First-principles data

formula, symmetry, case, theory, theoretical minimum direct band gap [eV]
Ba3ZnN2O, P4/mmm, "(110) surface, 11.5 Å film", HISS, 1.652
Na5InO4, "Pmmn, #59", "(010) surface plane, 3.8 Å film", DFT (PBEsol), 0.936